| Crystal | Symmetry | Case | Theory | Result |
|---|---|---|---|---|
| Mg2Zn3Se2Te3 | R3m | (11-20) surface, 8.5 Å film | EV93 | E_vac − E_CBM 2.96 eV |
| RuTlTeO6 | P312 | neutral He interstitial, 27-atom cell | BEEF-vdW | density of states within about 0.4 eV of the Fermi energy 0.370 states/eV per atom; spin polarization near the Fermi level -24.88 %; net spin magnetic moment per cell 3.719 Bohr magnetons; max. atomic spin moment m_s 1.078 Bohr magnetons |